Computed values

Calculations on CaYSe2 [P4/mmm, No. 123] with rMS-RPBEl (remark: doubtful: it includes the strain energy of another functional's geometry) yield a formation enthalpy of -1.85 eV per atom.
Calculations on a (10-10)-oriented film of Ca3IrAl3Si2 (with a thickness of about 12 Å, orientation given in the ordered crystal's own axes) with r²SCAN yield an electron work function of 2.94 eV.
With optPBE-vdW, we obtain for the (100) surface of YIr3 [C2/m] (8.6 Å film) (remark: doubtful: it includes the strain energy of another functional's geometry) a surface energy γ of 2.02 J m-2.
Calculations on the (110) surface plane of CoNiCuAl3 [P4mm, No. 99] (t_film = 6.1 Å) with MACE-MPA-0 (machine-learned potential) yield a surface energy γ of 1.51 J m-2.
Calculations on MgSc5Cu3Ni3 [Imm2] with PBEsol yield a cell volume per atom of 15.7 A^3/atom.
Calculations on a substitutional Mo impurity at the Sr site (Mo(Sr)) in infinite-layer SrCuO2 [P4/mmm, No. 123] (1-in-8 replacement) with PBEsol (remark: doubtful) yield a total magnetic moment per cell of 1.772 μB.
With optB88-vdW, we obtain for a substitutional vanadium impurity at the W site (6-fold site) in W2Mo4C5Si [P3m1, No. 156] (16.7% V doping) a DOS within ~0.4 eV of E_F of 0.379 states/eV per atom.
With r²SCAN, we obtain for Mn2NiPd9Ga2 [Cmmm] (middle pair) a closest separation of the Ni atom pair of 4.037 Å.
Calculations on Fe2CrCSn [P4/mmm, No. 123] with PBEsol+DMFT yield a largest persistent d-electron local moment in the paramagnet of 1.233 μB and an instantaneous d-shell moment (maximum over sites) of 2.281 μB.
Calculations on the (11-20) surface plane of Rb2HfF6 [P-3m1, No. 164] (t_film = 6.1 Å) with HSE06 yield a calculated band gap of 8.05 eV.
Calculations on Ce3SnS8 [Pm-3m, No. 221] with SevenNet-0 (machine-learned potential) yield a cell volume per atom of 23.4 A^3/atom.
With SCAN+rVV10, we obtain for a neutral Te vacancy in SrAg2Te2 [I4/mmm] (25-atom cell, from the pure elements) a formation energy of 1.93 eV.
Calculations on Mg2La8Ag4ZnCu [P2/m, No. 10] with optB88-vdW yield a DOS within ~0.4 eV of E_F of 1.089 states/eV per atom.
With HSE06, we obtain for the (0001) surface plane of Co2AuSn4 [R-3m, No. 166] (t_film = 9.0 Å) (remark: doubtful: it includes the strain energy of another functional's geometry) a surface energy γ of 1.02 J m-2.
With HSE06, we obtain for Br substituting for S (site 2 of 2) in Y6As2PS3 [P-1] (1 in 9) a DOS within ~0.4 eV of E_F of 0.281 states/eV per atom.
With PET-OMat-S (machine-learned potential), we obtain for the (100) surface of MgZn4Se5 [I-4] (13.5 Å film) a surface energy γ of 0.62 J m-2.
Calculations on Sn substituting for In in Pd2InSb [P-6m2] (1 in 8) with PBEsol yield a DOS within ~0.4 eV of E_F of 0.472 states/eV per atom.
With r²SCAN, we obtain for the neutral Y vacancy (V(Y)) in Y3AlO6 [R-3, No. 148] (supercell size: 40 atoms) a total magnetic moment per cell of 3 μB and a largest on-site spin moment of 0.574 μB.
Calculations on TiVAs [P4/nmm] with PBEsol yield a formation enthalpy of -0.82 eV per atom.
With PBEsol, we obtain for a substitutional Ba impurity at the Sr site (Ba(Sr)) in SrAg2Si2 [I4/mmm, No. 139] (1-in-5 replacement) a substitution energy of 0.25 eV.
With LDA, we obtain for a substitutional Si impurity at the P site (Si(P)) (site 1 of 5) in ordered In0.375Ga0.625P [Amm2, No. 38] (1-in-16 replacement) (remark: doubtful: it includes the strain energy of another functional's geometry) a substitution energy of 1.58 eV.
Calculations on a substitutional Si impurity at the Ga site (Si(Ga)) (site 1 of 3) in InGa5P4As2 [C222, No. 21] (1-in-10 replacement) with r²SCAN yield a calculated max. energy gap near E_F of 1.080 eV and a calculated E_gap (HOMO-LUMO) of 0.000 eV.
With r2SCAN+rVV10, we obtain for the (11-20) surface of NiCuF6 [R-3] (4.9 Å film) a total magnetic moment per atom of 0.38 μB per atom.
Calculations on TiCr3C2Si2 [P3m1, No. 156] with PBEsol yield an a-axis length of 2.895 Å and a c-axis length of 11.94 Å.